Computed values

Q: What does r²SCAN with HSE06's shift give for amorphous Ge49Te33Se18 (remark: a learned potential made the glass; this method failed a lab check: Tauc gap, between like materials)?
A: The calculated Tauc-plot optical bandgap is 0.487 eV.

Task: estimate the r2SCAN result for non-crystalline 50.4In2O3-49.6ZnO (mol%) (remark: a learned potential made the glass).
Answer: static relative permittivity 15.2

Task: estimate the r²SCAN with HSE06's shift result for non-crystalline Sb40Te45S15 (remark: a learned potential made the glass; this method failed a lab check: Tauc gap, between like materials).
Answer: calculated Tauc-plot optical bandgap 0.738 eV

Q: What does r2SCAN give for non-crystalline 54.3HfO2-26.6TiO2-12.8SiO2-6.4Ta2O5 (mol%) (remark: a learned potential made the glass)?
A: The static relative permittivity is 16.0.